Formula, Space group, Case, Theory, Remark, Result
Cu1 La1 Mg1 P2, P3m1, -, r2SCAN meta-GGA, -, theoretical largest gap near EF 0.725 eV; theoretical energy gap between occupied and unoccupied states 0.725 eV
Au1 Ba1 Pd2, R-3m, "(11-20) facet, thickness t = 11.6 Å", HISS, -, WF 3.5 eV
NiAs-type PtSn, -, "Ge_Sn, dopant: Ge, 12.5%", r2SCAN meta-GGA, -, density of electronic states g(E) within roughly 0.4 eV on either side of the Fermi level 0.363 states/eV per atom
FeGa3, P42/mnm, "Sc substituting for Ga (2-fold site), 1 in 24", r2SCAN meta-GGA, -, lattice parameter a 6.295 angstrom; unit-cell parameter c 6.317 angstrom; mean dopant-site bond length (CN = 2) 2.555 angstrom; per-atom volume change ΔV/V0 0.702 %
ZrNiSi, P4/nmm, -, HSE06 hybrid DFT, doubtful: it includes the strain energy of another functional's geometry, formation enthalpy -0.9 eV atom⁻¹
Mg2 Pd1 Sc2, I4/mmm, "neutral Pd_Sc, periodic cell with 25 atoms", r2SCAN meta-GGA, -, average outward displacement of the defect's nearest neighbors 0.330 angstrom; maximum change in position of a host atom 0.884 angstrom
D0c Pt3Al, -, -, DFT-LDA, -, density of electronic states g(E) within roughly 0.4 eV on either side of the Fermi level 0.509 states/eV per atom
KGeO6I, P312, "neutral O vacancy, 27-atom cell, from the pure elements", r2SCAN meta-GGA, -, E_f 1.7 eV